DFT results

[MACE-MPA-0 (machine-learned potential)] Pd6SiGe2 [P3], biaxial ε∥ = +2.4%, (0001) plane: volume = 15.3 Å³/atom
[PBE+D2] KSr2AsBr2 [P-6m2]: hole mass (harmonic mean over directions) = 0.692 m_e
[GGA-PBEsol] GdZnPO [R-3m], uniaxially strained by +1% along [1-100], zero transverse strain: largest spin moment on one atom = 6.763 μB, energy relative to the unstrained cell = 0.900 meV/atom, uniaxial stress, positive in tension = 1.911 GPa
[GGA-PBE] fcc Ir: elastic constant C44 = 262.3 GPa [measured: C44 = 256 GPa (single crystal, 300 K)]
[LAK] PdNi2 [Immm]: magnetic moment = 0.67 μB/atom
[LDA] ordered GaP0.5As0.5 [P3m1], uniaxial [0001] strain of +0.8%: electron effective mass = 0.17 m_e
[r²SCAN] BN, sheet, +0.75% biaxial strain in its plane: theoretical band gap = 5.26 eV
[GGA-PBEsol] zinc-blende SiGe [F-43m], +3.6% biaxial strain in the (110) plane (remark: doubtful: the gap is so narrow that the bands may be crossed or inverted): theoretical band gap = 0.13 eV [measured: Si0.5Ge0.5 (alloy, amorphous): optical gap = 1.43 eV (film, hydrogenated a-Si,Ge:H, about 50 at.% Ge, magnetron sputtered, Tauc plot)]
[LDA] Nb4CN3 [Amm2], Amm2 order: density = 8.332 g/cm³, mean distance to the nearest neighbour = 2.203 Å
[SevenNet-0 (machine-learned potential)] Hf3V2N5 [R-3m], (0001) plane strained biaxially by +3%, remaining dimensions unchanged: energy relative to the unstrained cell = 32.19 meV/atom, mean in-plane stress, positive in tension = 15.95 GPa
[HSE] ordered AlP0.25As0.75 [Cm]: theoretical band gap = 2.40 eV
[GGA-PBEsol] HfWO5 [Pm], biaxial ε∥ = -3%, (100) plane: theoretical band gap = 1.32 eV
[LDA] GeSi3O8 [C2], +2% biaxial strain in the (100) plane: energy relative to the unstrained cell = 1.045 meV/atom, mean in-plane stress, positive in tension = 0.759 GPa
[LDA] PbZrNAs [P3m1], at p = 2 GPa: density of states within about 0.2 eV of the Fermi level = 0.403 states/eV per atom, mean Fermi velocity = 7.194 10⁵ m/s
[GGA-PBEsol] Sn2GeSiO8 [I-4], -0.8% biaxial strain in the (110) plane: electron effective mass = 0.21 m_e
[rev-vdW-DF2] MgZnSn2H6 [Amm2], lattice fixed to that of MgCuSn2H6: density of states within about 0.2 eV of the Fermi level = 0.302 states/eV per atom